Calculated properties

compound; space group; functional; result
In3Se; Cmmm, orthorhombic; r2SCAN+rVV10; states at the Fermi level 0.38 per eV per atom
Sc5HfIn6; Immm, orthorhombic; r²SCAN; net magnetic moment 0.00 μB/atom
MnSnSe4; P2/m, monoclinic; r2SCAN+rVV10; bulk modulus 33 GPa
Rb4K3LiBr8; R-3m, rhombohedral; r2SCAN+rVV10; "energy above hull 40 meV/atom; cohesive energy 3.14 eV/atom; density 3.22 g/cm³"
Na3Tl3VCl8; R-3m; r2SCAN + spin-orbit coupling; "orbital moments (spins along c, V) -0.027 μB; orbital moments (spins along a, V) -0.029 μB"
BaZn; Pm-3m, cubic; r²SCAN; "electrons per atom (filled shells, Ba 5p) 6.0; band centre from the Fermi level (filled shells, Ba 5p) -14.09 eV; electrons per atom (filled shells, Zn 3d) 10; band centre from the Fermi level (filled shells, Zn 3d) -7.20 eV"
CaAg2Sn2; C2/m; r²SCAN; "field gradient Vzz (Sn) 4.05 ×10²¹ V/m²; field gradient's asymmetry (Sn) 0.04"
Sr2Fe2O5; Pbam; r2SCAN+U; "mean Bader charge (Sr) 1.60 e; mean Bader charge (Fe) 1.78 e; mean Bader charge (O) -1.36 e"
Ba2PtTiO6; Fm-3m, cubic; r2SCAN shifted to the HSE06 gap; "refractive index at long wavelengths 2.44; electronic permittivity 5.94; refractive index at 589 nm 2.58; onset of direct absorption at 1 per μm 2.66 eV; calculated onset above band gap 0.18 eV; onset of direct absorption at 10 per μm 3.55 eV"
TaNb4V; P4/mmm; r²SCAN; resistivity times mean free path along worst axis 12.6 ×10⁻¹⁶ Ω m²
ScCuAg; P4/nmm, tetragonal; r²SCAN; "shear modulus 39.4 GPa; Young's modulus 105 GPa; Poisson ratio 0.33; density 7.16 g/cm³; hydrostatic bulk modulus 104 GPa; universal anisotropy index 1.4"
Y2IrIn; P4/mmm, tetragonal; r²SCAN; "interband ε2 (3 eV) 13; interband ε2 (5 eV) 9.5"
Li3MnNbO6; C2, monoclinic; r2SCAN+U; formation energy -2.46 eV/atom
Y4Zn3Al; Pmmm, orthorhombic; r²SCAN; volume 22.9 Å³/atom
VMo2Cr; P4/mmm, tetragonal; r²SCAN; "reflectance (450 nm) 58 %; reflectance (550 nm) 63 %; reflectance (633 nm) 63 %; reflectance (650 nm) 62 %"
Ca3PdP2; Pnma; r²SCAN; "nearest neighbours (Pd–P) 2.50 Å; nearest neighbours (Ca–Pd) 2.87 Å"
Ce3CmZr4O14; R-3m, rhombohedral; r2SCAN+U; volume 14.1 Å³/atom
K3Mn2I2Cl5; I4/mmm, tetragonal; r2SCAN+U+rVV10 shifted to the HSE06 gap; "onset of direct absorption at 1 per μm 4.95 eV; calculated onset above band gap 0.10 eV; onset of direct absorption at 10 per μm 5.10 eV; direct absorption at 589 nm 0.00 per μm; efficiency of an ideal solar cell 0.5 μm thick by direct absorption 0.0 %"
RbEuSiS4; P212121, orthorhombic; r2SCAN+rVV10; states at the Fermi level 0.20 per eV per atom
CaBi2O5; Pbca; r²SCAN; "electron density of states mass 0.59 m_e; effective density of conduction states at 300 K 1.1e+19 per cm³; distance to the next conduction band 0.05 eV; hole mass 8.0 m_e; hole density of states mass 7.4 m_e; effective density of valence states at 300 K 5.1e+20 per cm³"
C12H12BrIO2; P-1, triclinic; r2SCAN+rVV10; "mean Bader basin volume (C) 9.9 Å³; mean Bader basin volume (H) 6.4 Å³; mean Bader basin volume (O) 15.3 Å³; mean Bader basin volume (I) 48.6 Å³; mean Bader basin volume (Br) 37.0 Å³"
Pt4GaSi3; Pm, monoclinic; r²SCAN; "interband ε2 (3 eV) 19; interband ε2 (5 eV) 11"
In3ZrCl7; Cm, monoclinic; r2SCAN+rVV10; formation energy -1.53 eV/atom
RbLiMnTe2; I-4m2, tetragonal; r2SCAN+rVV10; "electron density of states mass 3.4 m_e; effective density of conduction states at 300 K 1.6e+20 per cm³; distance to the next conduction band of its spin 0.02 eV; hole mass 0.79 m_e; hole density of states mass 0.87 m_e; effective density of valence states at 300 K 2e+19 per cm³"